Calculated properties

Ba3TlBr (P21/m) by r²SCAN+rVV10 → n(Ba 5p) per atom summed over filled states 5.9, occupied Ba 5p band centre relative to E_F -14.59 eV, n(Tl 6s) per atom summed over filled states 1.8, occupied Tl 6s band centre relative to E_F -6.26 eV, n(Tl 6p) per atom summed over filled states 3.4, occupied Tl 6p band centre relative to E_F -0.79 eV
K4SnSiSe6 (P1) by r²SCAN+rVV10 → electron density-of-states effective mass 1.3 m_e, CB effective density of states at 300 K 3.9e+19 per cm³, CB1–CB2 separation 0.71 eV, effective mass of a hole (m*_h) 4.0 m_e, hole density-of-states effective mass 7.2 m_e, effective density of states in the valence band at 300 K 4.8e+20 per cm³
La3Pd4Ge4 (Immm) by r2SCAN → partial DOS of La 5d states at E_F per eV and La atom 0.86, partial DOS of La 4f states at E_F per eV and La atom 0.091, partial DOS of Pd 4d states at E_F per eV and Pd atom 0.30, partial DOS of Ge 4s states at E_F per eV and Ge atom 0.024, partial DOS of Ge 4p states at E_F per eV and Ge atom 0.58
CaScTiPt2 (I-4m2) by r2SCAN → average volume per atom 21 Å³ per atom
Sr2Ca3Sb4 (P2_1/c) by r²SCAN+rVV10 → average Bader volume per Sr atom 21.3 Å³, average Bader volume per Ca atom 15.4 Å³, average Bader volume per Sb atom 49.3 Å³
Rh2MoO6 (P4_2/mnm) by r2SCAN → average partial charge on rhodium by Bader partitioning 1.53 e, average partial charge on molybdenum by Bader partitioning 2.77 e, average partial charge on oxygen by Bader partitioning -0.97 e
LaCu2Zn9 (I4_1/amd) by r2SCAN → reflectance at a wavelength of 450 nm 64 %, reflectance at a wavelength of 550 nm 68 %, reflectance at a wavelength of 633 nm 65 %, reflectance at a wavelength of 650 nm 65 %
Sr2Mg3Ga2 (C2/m) by r2SCAN → 46 component of the elastic stiffness tensor in Voigt notation 7.8 GPa